Computed values

Within r2SCAN, an In vacancy with added H near the interface of amorphous Al2O3 on bixbyite In2O3(001) (3.7 Å into the bixbyite In2O3 from interface 1) (remark: one site in one model; shallow levels aren't counted) is found to have a stable charge state with the Fermi level at the valence band maximum of bixbyite In2O3 of 1 e and an energetically favoured charge state with the Fermi level at the CB edge of bixbyite-phase In2O3 of -2 e.